{"compound": "SrCu3Tc4O12", "space_group": "Im-3, #204", "method": "r2SCAN+U", "heat of formation [eV/atom]": -1.69}
{"compound": "Zn2GaSbN4", "space_group": "Pna21", "method": "r2SCAN+rVV10", "heat of formation [eV/atom]": -0.22}
{"compound": "MgVSiO4", "space_group": "Imma, #74", "method": "HSE06", "heat of formation [eV/atom]": -2.79}
{"compound": "Ta2RhZn", "space_group": "P4/nmm", "method": "r2SCAN", "heat of formation [eV/atom]": -0.35}
{"compound": "IrSe2", "space_group": "P2_1/c, #14", "system": "non-spin-polarized", "method": "r2SCAN+rVV10", "heat of formation [eV/atom]": -0.35}
{"compound": "CuTaF8", "space_group": "P2/c", "method": "r2SCAN+rVV10", "heat of formation [eV/atom]": -2.74}
{"compound": "YFeSc2O6", "space_group": "P2_1, #4", "method": "r2SCAN+U", "heat of formation [eV/atom]": -3.33}
{"compound": "Cr2VI6", "space_group": "Pnnm, #58", "method": "r2SCAN+U+rVV10", "heat of formation [eV/atom]": -0.57}
{"compound": "CaMn2P2", "space_group": "I4/mmm, #139", "method": "r2SCAN+rVV10", "heat of formation [eV/atom]": -0.92}
{"compound": "Sc3In2N5", "space_group": "R-3m, #166", "method": "r2SCAN", "heat of formation [eV/atom]": -1.19}
{"compound": "FeScAlCrTe6", "space_group": "P-31c", "method": "r2SCAN+rVV10", "heat of formation [eV/atom]": -0.53}
{"compound": "WFe3C", "space_group": "P4/mmm, #123", "method": "r2SCAN", "heat of formation [eV/atom]": 0.11}
{"compound": "Ca3AgRuO6", "space_group": "R-3c, #167", "method": "r2SCAN", "heat of formation [eV/atom]": -2.19}
{"compound": "Hg3Ge4", "space_group": "P-3m1, #164", "method": "r2SCAN+rVV10", "heat of formation [eV/atom]": 0.06}
{"compound": "SrTiTeO5", "space_group": "P4/mmm", "method": "r2SCAN", "heat of formation [eV/atom]": -2.40}
{"compound": "Au2MoS4", "space_group": "C2/m", "method": "r2SCAN+rVV10", "heat of formation [eV/atom]": -0.44}
{"compound": "U3N5", "space_group": "C2/c, #15", "method": "r2SCAN", "heat of formation [eV/atom]": -1.65}
{"compound": "Ga2B", "space_group": "C2/m, #12", "method": "r2SCAN", "heat of formation [eV/atom]": 0.09}
{"compound": "CoSc2VN4", "space_group": "P1", "method": "r2SCAN", "heat of formation [eV/atom]": -1.19}
{"compound": "Y9ScB14O3", "space_group": "P3m1, #156", "method": "r2SCAN", "heat of formation [eV/atom]": -1.20}
{"compound": "BiSc3Te6", "space_group": "R3m, #160", "method": "r2SCAN+rVV10", "heat of formation [eV/atom]": -1.10}
{"compound": "VZnC", "space_group": "P4/mmm, #123", "method": "r2SCAN", "heat of formation [eV/atom]": -0.02}
{"compound": "Y2Mg2O5", "space_group": "R32, #155", "method": "r2SCAN", "heat of formation [eV/atom]": -3.35}
{"compound": "Fe8Ti3O18", "space_group": "C2/m, #12", "method": "r2SCAN+U", "heat of formation [eV/atom]": -2.12}
{"compound": "Zn4MnFe3O8", "space_group": "P1, #1", "method": "r2SCAN+U", "heat of formation [eV/atom]": -1.60}
{"compound": "NiPd2Cu5", "space_group": "I4/mmm, #139", "method": "r2SCAN", "heat of formation [eV/atom]": -0.05}
{"compound": "rock-salt LaAs", "space_group": "Fm-3m, #225", "method": "r2SCAN", "heat of formation [eV/atom]": -1.84, "measured": "formation enthalpy = -73 kcal/mol (NaCl structure)"}
{"compound": "Ba4Hf3Ta8O23", "space_group": "P-3m1", "method": "r2SCAN", "heat of formation [eV/atom]": -3.13}
{"compound": "Hf2SnO6", "space_group": "Pca2_1, #29", "method": "r2SCAN+rVV10", "heat of formation [eV/atom]": -3.20}
{"compound": "Co2FeRuS5", "space_group": "Pca2_1, #29", "method": "r2SCAN+rVV10", "heat of formation [eV/atom]": -0.44}
{"compound": "Ba2CaMnSe4", "space_group": "P2_1/m, #11", "method": "r2SCAN", "heat of formation [eV/atom]": -2.00}
{"compound": "CrMn7BeAl3B8", "space_group": "Pmm2, #25", "method": "r2SCAN", "heat of formation [eV/atom]": -0.35}